Computed values

Q: What does DFT (r2SCAN) give for a (010) slab of orthorhombic V6Fe12Ga5Ge in Pmmm, orthorhombic?
A: The surface energy σ is 2.1 J/m².

Task: estimate the DFT (r2SCAN) result for a (110) slab of cubic MgHfIrAl in F-43m, cubic.
Answer: surface energy σ 1.8 J/m²

Task: estimate the DFT (r2SCAN) result for a (110) slab of orthorhombic Sc3CoC4 in Immm, orthorhombic.
Answer: surface energy σ 1.9 J/m²

Task: estimate the DFT (r2SCAN) result for a (01-13) slab of trigonal Na2MgMn2P2F2 in P-3m1, trigonal.
Answer: surface energy σ 0.7 J/m²

Task: estimate the r²SCAN+rVV10 result for the (105) surface of MoCr2Mn2 in I4/mmm.
Answer: surface energy σ 2.5 J/m²

Task: estimate the DFT (r2SCAN) result for a (10-10) slab of trigonal Mn7Al19 in P-3m1, trigonal.
Answer: surface energy σ 1.3 J/m²

Q: What does DFT (r2SCAN) give for a (20-21) slab of hexagonal V3Co3GaGe2 in P-62m, hexagonal?
A: The surface energy σ is 1.9 J/m².

Q: What does DFT (r2SCAN) give for a (20-21) slab of hexagonal divanadium phosphide (V2P) in P-62m, hexagonal?
A: The surface energy σ is 2.1 J/m².

Q: What does r²SCAN+rVV10 give for a (100) slab of monoclinic palladium(II) disulfate (PdS2O7) in P2_1/c, monoclinic?
A: The surface energy σ is 0.3 J/m².

Task: estimate the DFT (r2SCAN) result for a (001) slab of tetragonal ZrMnPd6 in P4/mmm, tetragonal.
Answer: surface energy σ 1.6 J/m²

Q: What does DFT (r2SCAN) give for a (110) slab of cubic Ba2PbWO6 in Fm-3m, cubic (remark: perhaps lowered by a distortion)?
A: The surface energy σ is 0.5 J/m².

Q: What does DFT (r2SCAN) give for the (10-10) surface of Ti3N in P6322?
A: The surface energy σ is 2.4 J/m².

Q: What does DFT (r2SCAN) give for a (101) slab of tetragonal CrGe2 in I4/mcm, tetragonal?
A: The surface energy σ is 0.9 J/m².

Task: estimate the r²SCAN+rVV10 result for the (001) surface of Cu3AsTe4 in Cm.
Answer: surface energy σ 0.4 J/m²

Task: estimate the DFT (r2SCAN) result for a (100) slab of monoclinic Li2Mn2GaTe5 in C2, monoclinic (remark: perhaps lowered by a distortion).
Answer: surface energy σ 0.3 J/m²

Q: What does r²SCAN+rVV10 give for the (110) surface of Mg2SiSe4 in I-4 (remark: perhaps lowered by a distortion)?
A: The surface energy σ is 0.6 J/m².